First-principles data

- alpha-alumina (R3̄c), Rh substitutional on Al, global-minimum configuration found for each charge state: HSE06 (remark: the supercell may bias an open shell's anisotropy; not checked against measurements) lowest diagonal component of the elastic dipole tensor in its principal axes, for charge state -1 and a Fermi level at the valence band edge (positive if it swells the crystal) 8.6 eV, intermediate principal value of the elastic dipole tensor (positive = expansive) for charge state -1, Fermi level at the VBM 16.0 eV, largest principal value of the elastic dipole tensor in charge state -1 with the Fermi level at the VBM (positive for lattice expansion) 21.3 eV
- TiI₄/Si₃H₈ thermal ALD process for TiSi₂ on Si-terminated TiSi₂(111) (C54 phase), doses: 10 Pa for 2 s then 100 Pa for 10 s, with 5 s purges: a mean-field microkinetic model on rev-vdW-DF2 (worse than guessing on published processes) (remark: this model missed its lab check; saturation is unsure, as dense layers rebuild the surface; no growth of TiSi2; that may be false, as this functional puts deposition too far uphill) net Si gain per ALD cycle at a substrate temperature of 400 °C 0.19 atoms/nm², net Ti gain per ALD cycle at a substrate temperature of 400 °C 0.093 atoms/nm²
- hydroxylated MgO(111), with 13.1 bridging OH per nm², surface O atom (bonded to H and 3 Mg, and to Mg of the adsorbate; donating an H bond to O; 0.3 Å above the adsorbate-free surface's top heavy atom) beside the adsorbed product of the step O-H* + O-Mg(C5H5)* → (O)2Mg* + CpH (earlier: MgCp2 binds at O-H and loses Cp as CpH), coverage 1.09 per nm²: r2SCAN+rVV10 (remark: the product may have lower forms) d_O-H 0.97 Å, d_min(O–Mg) 2.22 Å, length of the longest oxygen–magnesium bond 2.32 Å, oxygen–magnesium bond distance to the adsorbate 1.95 Å, H···A contact length of the donated hydrogen bond (A = O) 2.10 Å
- gaseous In(iPr)3, name: triisopropylindium: ωB97M-V//ωB97X-D3(BJ) In 5p character of the added electron's orbital in the geometry-optimised anion 61 %, In 5s character of the added electron's orbital in the geometry-optimised anion 16 %, C 2p character of the added electron's orbital in the geometry-optimised anion 11 %, H 1s character of the added electron's orbital in the geometry-optimised anion 5 %, excess-electron MO fraction outside the free atoms' occupied AO shells (optimized anion) 5 %, root-mean-square orbital radius r_rms of the excess electron (relaxed anion) 2.3 Å
- isolated GaN(0001) slab of 10 cation planes built from the P6_3mc wurtzite phase, 2×2 supercell, 3 F⁻ adsorbed on the positive surface and as many H⁺ on the negative surface per 35 Å² cell: r2SCAN+rVV10 (remark: not checked against measurements) avg. bond length (cation layer no. 1 from the +P surface) 1.981 Å, avg. bond length (cation layer no. 2 from the +P surface) 1.950 Å, avg. bond length (cation layer no. 3 from the +P surface) 1.949 Å, avg. bond length (cation layer no. 4 from the +P surface) 1.949 Å, avg. bond length (cation layer no. 5 from the +P surface) 1.949 Å, avg. bond length (cation layer no. 6 from the +P surface) 1.948 Å
- a-InGaZnO₄ (cooling rate 3 K/ps), O atom (bonded to 1 Ga and 2 Zn; 3.98 Å from the defect) at an O vacancy holding one H (charge -1; as H on metal; the missing O was bonded to 1 In, 1 Ga and 1 Zn; nearest metals In at 1.7 Å, Ga at 1.8 Å, Zn at 2.1 Å, Zn at 2.8 Å and Ga at 3.1 Å): HSE06 on r2SCAN geometries (remark: such values missed their lab check; a learned potential made the glass; metals trap two of the electrons, and in HSE06 such forms are almost never as stable as charge +1) ¹⁷O quadrupolar coupling constant C_Q 4.67 MHz
- the gas-phase reaction Si(NCO)(NMe2)3 → Si(NMe2)3 + NCO: CCSD(T)//PBE0-D3(BJ) (remark: not checked against measurements) BDE at 298 K 530.2 kJ/mol
- glassy Ga₂O₃, Ga atom (with a share of the trapped electrons; neighbours O at 1.87, 1.87 and 1.88 Å; nearest metal Ga at 2.38 Å; 4.71 Å from the defect) at interstitial H (charge -1; as a hydroxyl; nearest metals Ga at 2.4 Å, Ga at 2.4 Å, Ga at 2.8 Å, Ga at 3.0 Å and Ga at 3.3 Å): HSE06 ΔSCF on r2SCAN geometries (remark: not checked against measurements; a learned potential made the glass; metals trap two of the electrons, and in HSE06 such forms are almost never as stable as charge +1; includes a lasting rearrangement of the glass; without the cell's charged background, about 0.2 eV higher per unit of positive charge) Ga 2p core-level shift (CLS) from the mean Ga binding energy in the pristine film -0.69 eV
- ScAgSn (P6̄2m), structure optimized with r2SCAN: r2SCAN + SOC G/A (ballistic) across (0001) 0.137 ×10¹⁵ S/m², G/A (ballistic) across (101̄0) 0.0869 ×10¹⁵ S/m², G/A (ballistic) across (112̄0) 0.0844 ×10¹⁵ S/m², G/A (ballistic) across (101̄1) 0.127 ×10¹⁵ S/m²
- gas-phase ion-pair dissociation e⁻ + GaBr₂I → GaBr₂⁺ + I⁻ + e⁻: CCSD(T)//ωB97X-D3(BJ) (remark: not checked against measurements) reaction threshold energy from thermochemistry at 0 K 7.70 eV
- quartz (silica) (P3₂21), C substitutional on Si complexed with a K interstitial, charge 0, C1 symmetry, local vibrational mode: the 2nd highest of 3, in a phonon gap: r²SCAN (remark: its lab check passed, but had no case like this) harmonic frequency ω 1032 cm-1, vibrational frequency in the harmonic approximation with the defect's C labelled as ¹³C rather than ¹²C 1013 cm-1
- a-Si₃N₄ surface bearing 4.3 NH₂ groups and 4.3 NH groups per nm², reaction N-H* + HfCp(NMe2)3 → N-Hf(C5H5)(NMe2)2* + HNMe2 (HfCp(NMe2)3 = (cyclopentadienyl)tris(dimethylamido)hafnium) at a full inhibitor layer of benzotriazole (bound by benzotriazole + NH2* → C6H4N3* + NH3; 3.4 per nm²), 1.16 nm² periodic slab, gas held at 10 Pa: transition-state theory on r2SCAN+rVV10 (remark: not checked against measurements; from a constrained structure, not a true saddle; its edge-sharing tetrahedra may be unusually reactive; one patch of a glass that a learned potential made; the final products' energy is unknown; the slab has a lower form; with estimated vibrations) log10 of the net rate per site in s⁻¹ at 150 °C, ignoring competing reactions -60.9, log10 of the net rate per site in s⁻¹ at 250 °C, ignoring competing reactions -50.1, log10 of the net rate per site in s⁻¹ at 350 °C, ignoring competing reactions -42.7
- COOH(a) → COH(a) + O(a) on the Ru(101̄5) facet: rev-vdW-DF2 (remark: not checked against measurements) reaction energy at infinite separation of the adsorbed species -0.60 eV
- otherwise clean GaAs(001)-β2(2×4) surface, reaction CH3* + H* → CH4(g) (recombinative desorption) at a threefold atom at the trench's edge and the dimer atom that it bears (Ga-CH3 and As-H), periodic surface cell, 2.55 nm²: rev-vdW-DF2//r2SCAN+rVV10 (remark: r2SCAN+rVV10 missed its lab check on barriers; a higher saddle may lie on the way; the surface rearranged as it relaxed) activation energy Ea 1.63 eV, reverse barrier height with respect to the products in their adsorbed state 1.96 eV
- Al₅Mo (R3̄c), vacancy on the Al sublattice, Wyckoff multiplicity 18, site symmetry .2: r2SCAN + dilute-defect thermodynamics with r2SCAN vibrations (remark: this method missed its lab check on diffusion in compounds) log₁₀ of the thermal-equilibrium defect concentration per lattice site at 400 °C at exact stoichiometry -6.5, log₁₀ of the thermal-equilibrium defect concentration per lattice site at 400 °C for an 0.2 at.% Al excess -7.3, log₁₀ of the thermal-equilibrium defect concentration per lattice site at 400 °C for an 0.2 at.% Mo excess -4.3
- gas-phase reaction TeMeBr → TeMe + Br: a collision-limit estimate on ωB97M(2)//PBE0-D3(BJ) (remark: not checked against measurements; spin-orbit coupling is treated only roughly) log10 k∞ (s⁻¹), upper bound, 200 °C -7.8, log10 k∞ (s⁻¹), upper bound, 300 °C -3.8, log10 k∞ (s⁻¹), upper bound, 400 °C -0.9
- Al-doped monoclinic ZrO₂ (P21/c) with 6.25% of cation sites doped, charge-compensating O vacancies on 1.56% of O sites and uncompensated O vacancies on a further 3.12%, σ = 0, single SQS configuration, Zr₃₀Al₂O₆₁: r²SCAN (remark: not checked against measurements) theoretical bandgap energy (counting any defect levels) 0.94 eV
- gaseous Sb, name: antimony atom: ωB97M-V//ωB97X-D3(BJ) (remark: not checked against measurements; an atom's spin-orbit lowering may be too small) adiabatic ionisation energy 8.58 eV
- amorphous In-Ga-Zn oxide (In:Ga:Zn = 2:3:1), H atom (of a hydroxyl; nearest O at 1.004 and 1.64 Å; its O has Ga at 1.90 Å (which has 4 O), In at 2.12 Å (6 O)) at interstitial H (charge -1; as a hydroxyl; nearest metals Ga at 2.5 Å, In at 2.5 Å, Ga at 2.6 Å, Ga at 3.0 Å and Ga at 3.0 Å): r²SCAN (remark: such values missed their lab check, which had only other elements; a learned potential made the glass; it may ionize in a larger cell; metals trap two of the electrons, and in HSE06 such forms are almost never as stable as charge +1) C_Q(²H) 0.180 MHz, electric field gradient asymmetry parameter 0.09
- OH-terminated amorphous TiO₂ (4.1 OH nm⁻²), reaction O-[C4H12NSi]* + Hf(NMe2)4 → O-Hf(NMe2)3* + [C4H12NSi]NMe2* (Hf(NMe2)4 = tetrakis(dimethylamido)hafnium) at a full inhibitor layer of bis(dimethylamino)dimethylsilane (bound by SiMe2(NMe2)2 + H* → SiC4H12N* + C2H7N; 2.0 per nm²), less one molecule per cell,, 1.46 nm² periodic slab, gas held at 10 Pa: transition-state theory on optB88-vdW//r2SCAN+rVV10 (remark: not checked against measurements; from a constrained structure, not a true saddle; one patch of a glass that a learned potential made; the true top may be higher; with estimated vibrations) base-10 logarithm of the unimolecular rate constant from the adsorbed state in s⁻¹ at 250 °C -4.1
- gaseous SnMe3(OAc), name: (acetato)trimethyltin: PBE0-D3(BJ)//ωB97X-D3(BJ) (remark: not checked against measurements; the ion is at best metastable) adiabatic electron affinity (AEA) for forming the rearranged anion -0.03 eV, vertical detachment energy of the rearranged anion 1.83 eV
- H interstitial in 10:1:1 (In:Ga:Zn) amorphous In-Ga-Zn oxide: DD-PBE0 (remark: a learned potential made the glass; not checked against measurements; some of its traps are shallow in r2SCAN, and may ionise in a larger cell) s.d. over sites of ΔE(hydride → OH next to two trapped electrons) for q = -1 0.36 eV
- SiH2(NEt2)2 adsorbed on bare Si(100), with buckled dimers (p(2×2)), coverage 0.42 × 10¹⁴ cm⁻², molecular state: r2SCAN+rVV10 (remark: partly dissociated, with a bond stretched by over 18%; at best metastable, as a reacted form is lower in r2SCAN+rVV10) total Bader charge summed over the adsorbate atoms, net of nuclear charge -0.88 e, vacuum energy level shift on adsorption -0.80 eV
- gas-phase ligand exchange via proton transfer TiBr₄ + HN(CH₃)₂ → Ti(N(CH₃)₂)Br₃ + HBr: transition-state theory with Eckart tunneling on ωB97M-V//ωB97X-D3(BJ) (remark: this method missed its lab check on rates) log10 P_rxn (per collision, T = 100 °C, high-pressure limit) -10.3, log10 P_rxn (per collision, T = 200 °C, high-pressure limit) -9.1, log10 P_rxn (per collision, T = 300 °C, high-pressure limit) -8.4, log10 P_rxn (per collision, T = 400 °C, high-pressure limit) -7.8